Calculated properties

A tin substitutional on silicon (Sn_Si) in Ge1 Si2 Ti5 (space group Fmmm) (site fraction 1/8) was studied in DFT-PBEsol, where its density of electronic states g(E) within roughly 0.4 eV on either side of the Fermi level equals 0.989 states/eV per atom.

Within DFT-HSE06, a manganese substitutional on cobalt (Mn_Co) (site 1 of 2) in Co4 Ni1 Si10 (space group I4/mmm) (25% Mn substitution) is found to have a density of electronic states g(E) within roughly 0.4 eV on either side of the Fermi level of 0.183 states/eV per atom, an electron spin polarization in an energy window around EF of -9.27 %, a total spin moment ms of the cell of 2.752 μ_B and a largest single-site spin moment (m_max) of 3.280 μ_B.

A neutral Si vacancy (site 3 of 7) in Sn3Ge2Si7 (space group Cm) (36-atom cell) was studied in DFT-r2SCAN, where its density of electronic states g(E) within roughly 0.4 eV on either side of the Fermi level equals 0.101 states/eV per atom.

Neutral hydrogen at an interstitial site (H_i) in Al1 Ba1 O8 P2 (space group P-3m1) (36-atom supercell) was studied in mBEEF, where its density of electronic states g(E) within roughly 0.4 eV on either side of the Fermi level equals 0.430 states/eV per atom.

Within DFT (LDA), a gallium substitutional on vanadium (Ga_V) in tetragonal ZnV2O4 (site fraction 1/8) is found to have a density of electronic states g(E) within roughly 0.4 eV on either side of the Fermi level of 0.562 states/eV per atom, an electron spin polarization in an energy window around EF of -2.44 %, a total spin moment ms of the cell of 1.221 μ_B and a largest single-site spin moment (m_max) of 1.633 μ_B.

Y3RuAl3Sn2 (space group P31m) was studied in DFT-PBEsol, where its density of electronic states g(E) within roughly 0.4 eV on either side of the Fermi level equals 0.391 states/eV per atom.

Within vdW-DF3-opt2, the neutral gold vacancy (V_Au) (next to 1 Au, 1 In and 6 Sn) in Au1 Cu1 In1 Sn3 (space group P3m1) (36-atom supercell) is found to have a density of electronic states g(E) within roughly 0.4 eV on either side of the Fermi level of 0.420 states/eV per atom.

Within DFT-r2SCAN, a platinum substitutional on gold (Pt_Au) (site 3 of 4) in Au7 Pd3 (space group C2/m) (7.14% Pt substitution) is found to have a density of electronic states g(E) within roughly 0.4 eV on either side of the Fermi level of 0.419 states/eV per atom.

Within DFT-PBEsol, neutral boron at an interstitial site (B_i) in Ca1 Cu2 Mg2 (space group C2/m) (45-atom supercell) is found to have a density of electronic states g(E) within roughly 0.4 eV on either side of the Fermi level of 0.465 states/eV per atom.

Hf1 Mo1 S2 Te2 (space group P-6m2) was studied in r²SCAN+rVV10, where its density of electronic states g(E) within roughly 0.4 eV on either side of the Fermi level equals 0.484 states/eV per atom.

Neutral oxygen at an interstitial site (O_i) in Mg5 Zn1 (space group P4/mmm) (54-atom supercell) was studied in DFT-HSE06, where its density of electronic states g(E) within roughly 0.4 eV on either side of the Fermi level equals 0.337 states/eV per atom.

Within DFT-r2SCAN, the neutral cobalt vacancy (V_Co) in Co1 Pd2 Ti3 (space group P4/mmm) (24-atom supercell) (remark: doubtful: it relaxed to a cell whose proportions differ from the given one's by over 8%) is found to have a density of electronic states g(E) within roughly 0.4 eV on either side of the Fermi level of 0.903 states/eV per atom, an electron spin polarization in an energy window around EF of 13.48 %, a total spin moment ms of the cell of 3.546 μ_B and a largest single-site spin moment (m_max) of 1.499 μ_B.

A lead substitutional on aluminum (Pb_Al) in Al1 C2 Zr5 (space group P-6m2) (site fraction 1/4) was studied in BEEF-vdW, where its density of electronic states g(E) within roughly 0.4 eV on either side of the Fermi level equals 0.563 states/eV per atom.

Within DFT-r2SCAN, a neutral Ca-on-La antisite in CaLa2InO (space group P4/mmm) (30-atom cell) is found to have a density of electronic states g(E) within roughly 0.4 eV on either side of the Fermi level of 0.508 states/eV per atom.

A niobium substitutional on titanium (Nb_Ti) in A15 Ti3Ir (site fraction 1/24) was studied in DFT-r2SCAN, where its density of electronic states g(E) within roughly 0.4 eV on either side of the Fermi level equals 1.179 states/eV per atom.

MgPtNiAl (space group F-43m) was studied in WC, where its density of electronic states g(E) within roughly 0.4 eV on either side of the Fermi level equals 0.491 states/eV per atom.

Within DFT-HSE06, As1 In8 N7 (space group Pm) is found to have a density of electronic states g(E) within roughly 0.4 eV on either side of the Fermi level of 0.043 states/eV per atom.

A niobium substitutional on vanadium (Nb_V) (next to 4 Ti and 4 V) in Ir1 Ti1 V2 (space group F-43m) (site fraction 1/16) was studied in DFT-PBEsol, where its density of electronic states g(E) within roughly 0.4 eV on either side of the Fermi level equals 0.798 states/eV per atom.

La6SnP2Se3 (space group P-1) was studied in MS-B86bl, where its density of electronic states g(E) within roughly 0.4 eV on either side of the Fermi level equals 0.367 states/eV per atom.

Within DFT-r2SCAN, a germanium substitutional on gallium (Ge_Ga) (site 1 of 3) in Ca2 Ga4 In1 Pt3 (space group C222) (site fraction 1/12) is found to have a density of electronic states g(E) within roughly 0.4 eV on either side of the Fermi level of 0.428 states/eV per atom.

A lead substitutional on tantalum (Pb_Ta) (11-fold site) in Si3 Ta5 (space group Fmmm) (site fraction 1/20) was studied in r²SCAN+rVV10+SOC, where its density of electronic states g(E) within roughly 0.4 eV on either side of the Fermi level equals 0.367 states/eV per atom.

The neutral niobium vacancy (V_Nb) (site 3 of 3) in Al1 C4 Hf1 Nb6 (space group P-6m2) (48-atom supercell) was studied in r²SCAN-L, where its density of electronic states g(E) within roughly 0.4 eV on either side of the Fermi level equals 0.499 states/eV per atom.

Within DFT-PBEsol, a rhodium substitutional on cobalt (Rh_Co) in Co1 Ru1 Y2 (space group P4/mmm) (site fraction 1/8) is found to have a density of electronic states g(E) within roughly 0.4 eV on either side of the Fermi level of 0.802 states/eV per atom and a total spin moment ms of the cell of 0.092 μ_B.

Within HISS, the neutral calcium vacancy (V_Ca) (12-fold site) in Ag1 Ca5 (space group C2/m) (36-atom supercell) is found to have a density of electronic states g(E) within roughly 0.4 eV on either side of the Fermi level of 0.789 states/eV per atom.